Calculated properties

compound	symmetry	method	result	observed
K2LaP2S7	P21/c	r²SCAN+rVV10	energy above hull 0.0 meV/atom; cohesive energy 4.15 eV/atom; density 2.74 g/cm³	-
Sr2Zn2Ge	C2/m	r2SCAN	states at the Fermi level per eV per atom of its element (Sr 4d) 0.52; states at the Fermi level per eV per atom of its element (Zn 3d) 0.004; states at the Fermi level per eV per atom of its element (Ge 4s) 0.009; states at the Fermi level per eV per atom of its element (Ge 4p) 0.16	-
BaCuIn4	Cmcm	r2SCAN	interband ε2 (3 eV) 10; interband ε2 (5 eV) 4.3	-
alpha-SnS	-	GW (G0W0@r²SCAN)	theoretical band gap 1.4 eV	band gap 1.1 eV